With hybrid DFT (HSE06), we obtain for an O vacancy with added 2 H near the interface of SiO2 on relaxed Si0.25Ge0.75(001) (0.0 Å into the amorphous SiO2 from interface 1) (remark: one site in one model; one charge is only metastable; the passivant doesn't stay bonded at the defect; this method missed its lab check) a defect transition level (+2/+1) above E$_{V}$ of Si$_{0.25}$Ge$_{0.75}$ of -0.04 eV, a defect transition level (+2/0) above E$_{V}$ of Si$_{0.25}$Ge$_{0.75}$ of -1.54 eV and a defect transition level (+1/0) above E$_{V}$ of Si$_{0.25}$Ge$_{0.75}$ of -3.05 eV.